DFT results

| crystal | space group | method | lowest ω_opt(Γ) (< 0 if imaginary) [cm^-1] |
|---|---|---|---|
| Ta3W2V intermetallic | P4/mmm | SevenNet-0 (machine-learned potential) | 59.94 |